Simulation summary

HSE06 predicts that a neutral Ru-on-Ta antisite defect (RuTa) in TaRu5Al4 [P4/mmm] (40-atom cell) has an electronic DOS in a window of about ±0.4 eV centered on the Fermi energy of 0.463 states/eV per atom.

HSE06 predicts that Ta5VFeIr [Pmm2] has an electronic DOS in a window of about ±0.4 eV centered on the Fermi energy of 0.418 states/eV per atom and an excess enthalpy over a mechanical mixture of Pm-3 V6FeIr and Pm-3 Ta6FeIr of 31.50 meV per atom.

HSE06+D3(BJ) predicts that a neutral Nb-on-W antisite defect (NbW) (site 1 of 2) in NbWS4 [R3m] (36-atom cell) has an electronic DOS in a window of about ±0.4 eV centered on the Fermi energy of 0.378 states/eV per atom.

HSE06 predicts that a substitutional Co impurity at the Ni site (Co_Ni) in V7Ni [I4/mmm] (1 in 4) has an electronic DOS in a window of about ±0.4 eV centered on the Fermi energy of 0.723 states/eV per atom.

r2SCAN predicts that a neutral V vacancy in MgVGe [P4/nmm] (24-atom cell) has an electronic DOS in a window of about ±0.4 eV centered on the Fermi energy of 0.582 states/eV per atom.

PBEsol predicts that a neutral Rh-on-Ru antisite defect (RhRu) in TaRu2Rh [P4/mmm] (32-atom cell) has an electronic DOS in a window of about ±0.4 eV centered on the Fermi energy of 0.912 states/eV per atom.

BEEF-vdW predicts that a neutral Ru-on-Pt antisite defect (RuPt) (next to 8 Pt and 4 Ru) in Ru4Pt3 [I4/mmm] (35-atom cell) has an electronic DOS in a window of about ±0.4 eV centered on the Fermi energy of 0.971 states/eV per atom.

PBEsol predicts that SrPd3P [Pm] has an electronic DOS in a window of about ±0.4 eV centered on the Fermi energy of 0.406 states/eV per atom.

r2SCAN predicts that a neutral Co-on-Fe antisite defect (CoFe) in Mn3FeCo4 [P4/mmm] (32-atom cell) has an electronic DOS in a window of about ±0.4 eV centered on the Fermi energy of 0.600 states/eV per atom, a spin polarisation in the vicinity of the Fermi level of 54.97 %, a M_tot per cell of 69.25 μB and a highest spin moment of any atom of 3.257 μB.

LDA gives a substitutional Se impurity at the N site (SeN) in Ti2AlN [P63/mmc] (1 in 8) an electronic DOS in a window of about ±0.4 eV centered on the Fermi energy of 0.487 states/eV per atom.

PBEsol predicts that Sc substituting for Nb in NbW6Mo [P4/mmm] (1 in 4) has an electronic DOS in a window of about ±0.4 eV centered on the Fermi energy of 0.432 states/eV per atom.

rVV10 gives a substitutional Ga impurity at the Al site (Ga_Al) in V2Ir3Al [P4/mmm] (1 in 4) an electronic DOS in a window of about ±0.4 eV centered on the Fermi energy of 0.786 states/eV per atom.

r2SCAN predicts that a neutral Sn-on-Ge antisite defect (SnGe) in GeSi3C3Sn [Pm] (32-atom cell) has an electronic DOS in a window of about ±0.4 eV centered on the Fermi energy of 0.108 states/eV per atom.

HSE06 predicts that Ga3AlN2As2 [Cm] has an electronic DOS in a window of about ±0.4 eV centered on the Fermi energy of 0.076 states/eV per atom.

HSE06 gives a neutral Si vacancy (VSi) (site 1 of 2) in RuNi3Si8 [Fmmm] (24-atom cell) an electronic DOS in a window of about ±0.4 eV centered on the Fermi energy of 0.225 states/eV per atom.

PBEsol predicts that a substitutional Cu impurity at the Ag site (CuAg) in AgAuS2 [P-1] (1 in 9) has an electronic DOS in a window of about ±0.4 eV centered on the Fermi energy of 0.178 states/eV per atom.